r²SCAN+rVV10 run on β-Si3N4(0001) with 6.0 F and 6.0 NH per nm² (remark: a thin slab's edges, which may be those of its other face) finished: vacuum-aligned VBM energy = -6.26 eV
r²SCAN+rVV10 run on Ge(100)-(2×1), with one H on each dimer atom (remark: a thin slab's edges, which may be those of its other face) finished: valence band maximum relative to the vacuum level = -4.90 eV, conduction band minimum relative to the vacuum level = -3.54 eV
rev-vdW-DF2 run on free-standing monolayer InSe (remark: such values missed their lab check) finished: energy of the top of the valence band, referenced to the vacuum level = -6.16 eV